| formula | case | theory | DOS near E<sub>F</sub> (about ±0.2 eV) [states/eV per atom] |
|---|---|---|---|
| η2-AlCu (100) surface | d<sub>slab</sub> = 4.0 Å | r2SCAN | 0.421 |